Simulation summary

Within PBEsol, MgSb2 (P2_1/m, monoclinic) is found to have an enthalpy of formation of -0.1 eV/atom. Within PBEsol, ZnHfO3 (R3c, rhombohedral) is found to have an enthalpy of formation of -2.7 eV/atom. Within PET-MAD-S 1.6 (machine-learned potential), NbRu2 (Fd-3m, cubic) is found to have an enthalpy of formation of -0.1 eV/atom. Within LDA, MgHgSe2 (P3m1, trigonal) is found to have an enthalpy of formation of -0.7 eV/atom. C15 TaV2 was studied in PET-OMat-S (machine-learned potential), where its enthalpy of formation equals -0.1 eV/atom. Within PBE, NaAg2SbS4 (I-42m, tetragonal) is found to have an enthalpy of formation of -0.3 eV/atom. AlBiO4 (P3_121, trigonal) was studied in PBEsol, where its enthalpy of formation equals -1.5 eV/atom. Within PBE+rVV10L, Na6CTe (P-6m2, hexagonal) (remark: doubtful: it includes the strain energy of another functional's geometry) is found to have an enthalpy of formation of 0.2 eV/atom. InGaSb2 (Cm, monoclinic) (ordering with Cm symmetry, 54% of pairs unlike) was studied in rSCAN (remark: doubtful: it includes the strain energy of another functional's geometry), where its enthalpy of formation equals -0.2 eV/atom. W2VSi6 (C2/m, monoclinic) was studied in PBE, where its enthalpy of formation equals -0.4 eV/atom. Pb2HfSnO6 (P4/mmm, tetragonal) was studied in r²SCAN, where its enthalpy of formation equals -2.1 eV/atom. Within LDA, MnGeO2 (P4mm) (remark: doubtful: it includes the strain energy of another functional's geometry) is found to have an enthalpy of formation of -1.3 eV/atom.